Computed values

formula  symmetry  case  method  result
BaSr2CaSb2O  #107  -  MACE-MPA-0 (machine-learned potential)  elastic stiffness constant C44 17.96 GPa; Poisson's ratio from the Hill-averaged bulk and shear moduli 0.240; v_L (polycrystal) 3.723 km s⁻¹; speed of sound (shear waves, polycrystal) 2.176 km s⁻¹; Debye temperature (elastic) 227.8 K
MoWB4  Cm  -  DFT-PBEsol  atomic volume 9.0 Å^3/atom
YHf5N6(010) surface  #12  9.6 Å thick film  DFT-r2SCAN  calculated band gap 0.00 eV
RhCo8  #139  -  DFT-r2SCAN  D(E) averaged from about 0.4 eV below to about 0.4 eV above E_F 0.788 states/eV per atom; spin polarization around the Fermi energy -61.91 %; maximum local spin moment 1.983 Bohr magnetons